Simulation summary

Compound & Symmetry & Case & Theory & Remark & Result \\
\hline
Ba2Hf3O8 & No. 12 & - & SevenNet-0 (machine-learned potential) & - & arithmetic mean of the Voigt and Reuss shear moduli 35.84 GPa; VRH Young's modulus 95.48 GPa; νH 0.332; isotropic aggregate VP 4.461 km/s; transverse acoustic velocity vT in polycrystalline form 2.237 km/s; ΘD (elastic) 292.1 K \\
HfZrCoSi2 & C2/m & neutral Co-on-Hf antisite, 30-atom cell & r²SCAN & doubtful: the cells may be in different spin or electronic states, so their differences needn't come from the stated change & electronic DOS in a window of about ±0.4 eV centered on the Fermi energy 0.500 states/eV per atom \\